formula  space group  system  theory  remark  result
a-In–Ga–Zn–O with cation ratio In:Ga:Zn = 2:1:2  -  O atom (neighbours Zn at 2.01 Å (which has 4 O), In at 2.03 Å (4 O), In at 2.10 Å (5 O)), defect-free quenched configuration #6  HSE06 ΔSCF on r2SCAN geometries  not checked against measurements; a learned potential made the glass  O 1s chemical shift in binding energy, referenced to the average of all O sites in the defect-free film -0.47 eV
amorphous Hf₀.₅Zr₀.₅O₂/amorphous SiO₂ heterostructure  -  O atom (bonded to 3 Zr at 2.06 to 2.13 Å; 3.1 Å from the defect's centre; 5.5 Å into the amorphous Hf0.5Zr0.5O2 from the interface) at interstitial H (charge -2; spin moment 1 μB; 4.5 Å into the amorphous Hf0.5Zr0.5O2 from the interface) in a stack  r2SCAN ΔSCF on HSE06 geometries  atoms' shifts narrowly missed their lab check; one small model of the interface; the mean of any spin-split line; includes a wider rearrangement of the stack  O 1s core-level shift with respect to the mean binding energy in the interior of a-Hf₀.₅Zr₀.₅O₂ without the defect -0.50 eV
clean Ir(111)  -  O atom (in CH2O; bonded to C, and to 2 Ir of the surface) of the adsorbed product of the step OMe* → H2C=O* + H* (earlier: OMe is adsorbed alone), at a coverage of 0.98/nm²  RPBE ΔSCF on r2SCAN+rVV10 geometries  not checked against measurements; the product may have lower forms  core-level O 1s binding-energy shift (relative to O bonded to H and C in gaseous MeOH, after adding the adsorbate-free surface's work function) -3.14 eV
a-In–Ga–Zn–O with cation ratio In:Ga:Zn = 3:1:2  -  O atom (neighbours Ga at 1.82 Å (which has 4 O), Zn at 2.00 Å (3 O), In at 2.11 Å (5 O), Zn at 2.24 Å (6 O); 2.41 Å from the defect) at an O vacancy holding one H (charge -1; as H on metal; the missing O was bonded to 1 In and 2 Zn; nearest metals Zn at 1.8 Å, In at 1.9 Å, Zn at 1.9 Å, In at 3.1 Å and Ga at 3.5 Å)  LAK ΔSCF on r2SCAN geometries  not checked against measurements; a learned potential made the glass; it may ionize in a larger cell; metals trap two of the electrons, and in HSE06 such forms are almost never as stable as charge +1; without the cell's charged background, about 0.2 eV higher per unit of positive charge  O 1s chemical shift in binding energy, referenced to the average of all O sites in the defect-free film -0.17 eV
amorphous ternary oxide containing gallium and zinc in a mole ratio of 2 to 1  -  O atom (neighbours Ga at 1.86 Å (which has 4 O), Ga at 1.87 Å (4 O), Ga at 1.88 Å (4 O)), defect-free quenched configuration #8  r2SCAN ΔSCF  not checked against measurements; a learned potential made the glass  O 1s chemical shift in binding energy, referenced to the average of all O sites in the defect-free film 0.75 eV
amorphous HfO₂ film on a monolayer of WSe₂  -  O atom (bonded to 2 Hf at 1.92 to 2.00 Å with an angle of 102°; 3.3 Å from the defect's centre; 1.4 Å into the amorphous HfO2 from the interface) at an O vacancy with added H (charge +1; 1.9 Å into the amorphous HfO2 from the interface) in a stack  HSE06 ΔSCF on HSE06+D3(BJ) geometries  atoms' shifts narrowly missed their lab check; one small model of the interface  O 1s core-level shift with respect to the mean binding energy in the interior of a-HfO₂ without the defect -0.62 eV
hydroxylated monoclinic HfO₂(1̄11) surface (2.3 terminal OH/nm², 2.3 bridging OH/nm²)  -  O atom (in C7H12NOZr; bonded to H and Zr, and to Hf of the surface) of the adsorbed product of the step O-Zr(C5H5)(NMe2)2* + H2O → O-Zr(C5H5)(NMe2)(OH)* + HNMe2 (earlier: ZrCp(NMe2)3 binds at O-H and loses NMe2 as HNMe2), at a coverage of 0.76/nm²  HSE06 ΔSCF on r2SCAN+rVV10 geometries  not checked against measurements; the product may have lower forms  O 1s binding energy shift relative to O bonded to 2 H in gas-phase H₂O -2.71 eV
orthorhombic Hf₀.₅Zr₀.₅O₂ capacitor with TiN(111) electrodes and an excess of 5.6 oxygen atoms per nm²  -  O atom (bonded to 2 Hf at 2.01 to 2.63 Å, 1 Zr at 2.13 Å and 1 La at 2.26 Å; bonded to the added La; 4.0 Å into the orthorhombic Hf0.5Zr0.5O2 from the electrode's outer plane that the polarization points away from) at La on Zr's site (2.9 Å into the orthorhombic Hf0.5Zr0.5O2 from the electrode's outer plane that the polarization points away from) in a stack  r2SCAN ΔSCF  atoms' shifts narrowly missed their lab check; one small model of the interface; the oxide has a head-to-head domain wall  O 1s core-level shift relative to the same atom in the defect-free structure -0.32 eV
cubic Sc2O3  Ia-3  F on O's site next to Zr on Sc's site, charge 0, on the Sc site with 6 O at 2.08 to 2.16 Å, atom: O with 3 Sc at 2.13 to 2.17 Å, 1 Zr at 2.15 Å and 1 F at 2.76 Å, 2.2 Å from the defect  PBEsol ΔSCF on r2SCAN geometries  such values missed their lab check  ΔEB(O 1s) relative to the perfect crystal 0.33 eV
amorphous Al₂O₃/amorphous In₃GaZn₂O₈ heterostructure  -  O atom (bonded to 3 Al at 1.79 to 1.85 Å; 2.5 Å from the defect's centre; 5.3 Å into the amorphous Al2O3 from the other interface) at an O vacancy (charge 0; 5.2 Å into the amorphous Al2O3 from the interface) in a stack  r2SCAN ΔSCF on HSE06 geometries  atoms' shifts narrowly missed their lab check; one small model of the interface  O 1s core-level shift with respect to the mean binding energy in the interior of a-Al₂O₃ without the defect 0.04 eV
clean InP(110)  -  O atom (bonded to Ru, and to In of the surface; one of 2 alike) of intact adsorbed RuO4, at a coverage of 0.68/nm²  PBEsol ΔSCF on r2SCAN+rVV10 geometries  not checked against measurements; partly dissociated, with a bond stretched by over 18%; at best metastable, as a reacted form is lower; less sure, as electrons probably drifted into a level that the hole pulls down  O 1s BE shift (reference: O attached to Ru in RuO₄ vapor) -4.33 eV
amorphous HfO₂/amorphous In₃GaZn₂O₈ heterostructure  -  O atom (bonded to 1 Zn at 1.98 Å, 1 Hf at 2.01 Å and 1 In at 2.11 Å; 6.5 Å from the defect's centre; 0.7 Å into the amorphous In3GaZn2O8 from the interface) at an O vacancy with added 2 H (charge +4; 0.3 Å into the amorphous In3GaZn2O8 from the interface) in a stack  PBEsol ΔSCF on HSE06 geometries  atoms' shifts narrowly missed their lab check; one small model of the interface; includes a wider rearrangement of the stack; the passivant doesn't stay bonded at the defect  O 1s core-level shift relative to the same atom in the defect-free structure 0.58 eV; O 1s core-level shift in the initial-state approximation, with respect to the same atom in the absence of the defect 0.57 eV; O 1s chemical shift due to final-state effects, relative to the same atom in the defect-free system 0.01 eV
a-In–Ga–Zn–O with cation ratio In:Ga:Zn = 3:1:1  -  O atom (of a hydroxyl; neighbours Zn at 2.01 Å (which has 4 O), Zn at 2.13 Å (4 O), In at 2.28 Å (5 O); H at 1.031 Å; 1.03 Å from the defect) at interstitial H (charge -1; as a hydroxyl; nearest metals Zn at 2.3 Å, In at 2.5 Å, Zn at 2.5 Å, In at 2.7 Å and In at 3.0 Å)  r2SCAN ΔSCF  a learned potential made the glass; metals trap two of the electrons, and in HSE06 such forms are almost never as stable as charge +1; without the cell's charged background, about 0.2 eV higher per unit of positive charge  O 1s chemical shift in binding energy, referenced to the average of all O sites in the defect-free film 0.60 eV
a-In–Ga–Zn–O with cation ratio In:Ga:Zn = 1:4:1  -  O atom (neighbours Ga at 1.80 Å (which has 4 O), Ga at 1.81 Å (4 O), Ga at 2.00 Å (4 O); 2.34 Å from the defect) at interstitial H (charge -1; as H on metal; nearest metals Ga at 1.6 Å, Zn at 1.8 Å, Ga at 2.8 Å, Ga at 2.9 Å and Ga at 3.0 Å)  LAK ΔSCF on r2SCAN geometries  not checked against measurements; a learned potential made the glass; usually not the lowest form at this charge; without the cell's charged background, about 0.2 eV higher per unit of positive charge  O 1s chemical shift in binding energy, referenced to the average of all O sites in the defect-free film -0.15 eV
amorphous ZrO2 on amorphous Al2O3  -  O atom (bonded to 4 Zr at 2.08 to 2.36 Å; 2.3 Å from the defect's centre; 5.9 Å into the amorphous ZrO2 from the interface) at an O vacancy (charge 0; 5.6 Å into the amorphous ZrO2 from the interface) in a stack  PBEsol ΔSCF on HSE06 geometries  atoms' shifts narrowly missed their lab check; one small model of the interface  O 1s core-level shift with respect to the mean binding energy in the interior of a-ZrO₂ without the defect 0.54 eV; ΔE_init(O 1s) relative to the mean binding energy inside defect-free a-ZrO₂ 0.58 eV; O 1s CLS, screening part (ref. mean line inside defect-free a-ZrO₂) -0.04 eV
clean (0001) surface of β-Si₃N₄  -  O atom (in C4H10AlO; bonded to C and Al, and to Si of the surface) of the adsorbed product of the step AlMe2(OiPr) → AlMe(OiPr)* + Me*, at a coverage of 0.67/nm²  r2SCAN ΔSCF on r2SCAN+rVV10 geometries  not checked against measurements; the surface is metastable, as it has a lower form; the product may have lower forms  O 1s binding energy shift relative to O bonded to C and Al in gas-phase AlMe2(OiPr) 1.57 eV; initial-state part of the O 1s shift (relative to O bonded to C and Al in gaseous AlMe2(OiPr)) 2.80 eV; final-state (screening) part of the O 1s shift (relative to O bonded to C and Al in gaseous AlMe2(OiPr)) -1.23 eV